- In7GaP5Sb3 in R3m: r²SCAN+SOC volume per atom 28 A^3/atom
- Hf2Mn3Ir in R-3m, spins 120° order: DFT (PBEsol) volume per atom 14 A^3/atom